ordered WGe0.2Si1.8 (I4mm) by HSEsol -> average DOS within approximately ±0.4 eV of the Fermi level 0.070 states/eV per atom
CrN4Ti3 (Pmmm), neutral interstitial H (H(i)), supercell size: 32 atoms by r²SCAN -> average DOS within approximately ±0.4 eV of the Fermi level 0.383 states/eV per atom, spin polarization P close to the Fermi level 5.37 %, largest single-site spin moment (m_max) 2.560 Bohr magnetons
GeIr4Si3Ti4 (Pm) by GGA-PBEsol -> average DOS within approximately ±0.4 eV of the Fermi level 0.649 states/eV per atom, energy of mixing ΔE_mix (reference states: TiIrSi and TiIrGe, both in space group Pnma) -1.001 meV per atom
AlMg2S8Ti3 (R-3m), neutral S vacancy (V(S)) (next to 1 Al, 1 Mg and 2 Ti), supercell size: 28 atoms by GGA-PBEsol -> average DOS within approximately ±0.4 eV of the Fermi level 0.530 states/eV per atom, spin polarization P close to the Fermi level 26.51 %, total magnetization of the cell 4.521 Bohr magnetons, largest single-site spin moment (m_max) 0.605 Bohr magnetons